Crystal & Space group & Case & Functional & Remark & Result \\
\hline
AgAlSe$_{2}$O$_{8}$ & C2/m, monoclinic & - & PBEsol+D3(BJ) & doubtful: it includes the strain energy of another functional's geometry & formation energy -1.08 eV per atom \\
Cu$_{4}$As$_{6}$N$_{12}$O & I$\bar{4}$3m, cubic & at 12 GPa & MS1 & - & largest spin moment on one atom 0.597 μB \\
HfPdCoGa & F$\bar{4}$3m, cubic & - & rMS-RPBEl & - & net magnetic moment 0.44 μB per atom \\
Ba2SbSnAs & P21/m & - & HSE & - & calculated smallest direct gap 0.740 eV \\